Calculated properties

formula & case & method & remark & result \\
\hline
gaseous TeCl2 & name: tellurium dichloride & binary-encounter-Bethe (BEB) theory on Hartree-Fock orbitals with an ωB97M-V threshold & not checked against measurements & total electron ionization cross section at 10 eV 0.287 Å²; total electron ionization cross section at 12 eV 0.792 Å²; total electron ionization cross section at 15 eV 2.13 Å²; total electron ionization cross section at 20 eV 4.95 Å²; total electron ionization cross section at 30 eV 8.33 Å²; total electron ionization cross section at 50 eV 10.7 Å² \\
bare Cu(111) & reaction C2H5O* + H2 → EtOH + H* at a full inhibitor layer of ethanol (bound by EtOH → C2H5O* + ½ H2; 4.7 per nm²), 1.48 nm² cell & r2SCAN+rVV10 & - & dTS(H–O) of the bond formed in the reaction 1.33 angstrom; interatomic H–H distance at the TS for a bond that breaks 0.95 angstrom; smallest of the 3 scissile oxygen–copper bond distances at the transition state 2.05 angstrom; longest oxygen–copper distance in the transition state among the 3 such bonds broken in the reaction 2.98 angstrom; lower bound on the imaginary frequency of the transition state 802 cm^-1; zero-point energy correction to the transition-state energy relative to the separated reactants 0.07 eV \\
S impurity in a Σ5(001) twist boundary of FCC Rh & 1.38 solute atoms per nm² & r2SCAN & this method missed its lab check & most negative segregation energy among the sites, from the most stable site in bulk Rh (negative = attractive) -1.37 eV \\
ZrO₂:Ge (6.25 cat%) in the monoclinic P21/c phase & clamped to the polar phase's (111) plane at -2% biaxial strain, in its own lowest orientation, one quasi-random Zr30Ge2O64 cell & r2SCAN+rVV10 & the monoclinic phase is strongly distorted & effective CN of Ge 5.3; average bond length of Ge 1.894 angstrom; effective CN of Zr 6.2; average bond length of Zr 2.120 angstrom; effective CN of O 3.1; average bond length of O 2.102 angstrom \\